Computed values

r²SCAN predicts that SrHgSn in P63mc has a share of sunlight that a flat surface absorbs of 42 %, a plasmonic quality −ε1/ε2 at 555 nm of 0.33, a reflectance at 555 nm of 67 %, a transmittance of daylight through a film 10 nm thick of 14 %, a contrast of the reflectance between polarisations at 555 nm of 7 points and a ratio of the second-greatest to the greatest of the three principal plasma energies of 1.